Computed values

Within r²SCAN, Al-substituting Si at the [001] symmetric tilt Σ5 (210) grain boundary in CsCl-type NiAl (one solute atom per 0.73 nm²) (remark: not checked against measurements) is found to have a min E_seg vs. substitutional solute in bulk NiAl (E_seg < 0: segregation favored) of -0.28 eV.